Compound	Symmetry	Functional	Result
SrCa2MoO6	P21/c	r²SCAN	ΔE(VB1–VB2) 0.00 eV
Ca2GeAs2	Cmc21	r²SCAN	centroid of the occupied As 4p PDOS (E_VBM = 0) -2.67 eV
Ca2RhCu	P21/m	r²SCAN	elastic constant C46 0.8 GPa
CuMnIn4Se8	R3m	r2SCAN+rVV10	d_NN(Cu–Se) 2.44 Å; d_NN(In–Se) 2.59 Å; d_NN(Mn–Se) 2.62 Å
Ti4SnSb2	I-42d	r²SCAN	elastic constant C11 172 GPa; elastic constant C12 18.8 GPa; elastic constant C13 25.1 GPa; elastic constant C33 181 GPa; elastic constant C44 55.3 GPa; elastic constant C66 51.9 GPa
TiNbMnRu	P4mm	r²SCAN	mean Ti Bader volume 9.6 Å³; mean Nb Bader volume 13.6 Å³; mean Mn Bader volume 15.1 Å³; mean Ru Bader volume 19.1 Å³
Mg3Au4Zn7	C2/m	r²SCAN	ratio of absorption cross-section to particle volume for a small sphere suspended in water at wavelengths of 400 to 700 nm 12 μm²/μm³; ratio of absorption cross-section to particle volume for a small sphere suspended in water at wavelengths of 700 to 1350 nm 2.8 μm²/μm³
Cs2GeS3	C2/m	r2SCAN+rVV10	cesium 5p occupation number per atom 6.0; centroid of the occupied Cs 5p PDOS (E_VBM = 0) -7.40 eV; germanium 4s occupation number per atom 1.2; centroid of the occupied Ge 4s PDOS (E_VBM = 0) -9.47 eV; germanium 4p occupation number per atom 2.2; sulfur 3p occupation number per atom 4.9
YSc5Au6	Immm	r²SCAN	spectral position of the reflectivity minimum 490 nm; R at the reflectance dip 25 %
Cs2NpNb3O12	R-3m	r²SCAN	density-of-states mass of conduction electrons 38 m₀; N_C (300 K) 5.8e+21 cm⁻³; energy distance from the lowest conduction band to the next 0.47 eV; hole effective mass 2.8 m₀; hole DOS effective mass 7.4 m₀; effective density of states in the valence band at 300 K 5.1e+20 cm⁻³
Sr2Pt4SnAs3	P-4m2	r²SCAN	d_NN(Pt–As) 2.48 Å; d_NN(Pt–Sn) 2.65 Å; d_NN(Sr–Pt) 3.34 Å
KTlCu2Cl4	I222	r2SCAN+rVV10	density-of-states mass of conduction electrons 3.7 m₀; N_C (300 K) 1.8e+20 cm⁻³; energy distance from the lowest conduction band to the next 1.05 eV; hole effective mass 1.7 m₀; hole DOS effective mass 1.7 m₀; effective density of states in the valence band at 300 K 5.4e+19 cm⁻³
NaCuAsO4	P21/c	r²SCAN	valence-band separation E_v1 − E_v2 within the VBM spin channel 0.00 eV
CoCu	R-3m	r²SCAN	(ρλ)_max (worst transport axis) 12.3 ×10⁻¹⁶ Ω m²
C5H11CoNO7S	P21	r2SCAN+rVV10	elastic constant C11 46.0 GPa; elastic constant C12 19.0 GPa; elastic constant C13 22.4 GPa; elastic constant C22 38.2 GPa; elastic constant C23 17.0 GPa; elastic constant C33 50.1 GPa
Ca2FeAsO6	P4mm	r2SCAN+U	ratio of bulk to shear moduli (K/G) 1.98; longitudinal speed of sound 6.30 km/s; v_t 3.46 km/s; Debye sound velocity v_D 3.85 km/s; Debye temperature 501 K; κ_min 1.4 W m⁻¹ K⁻¹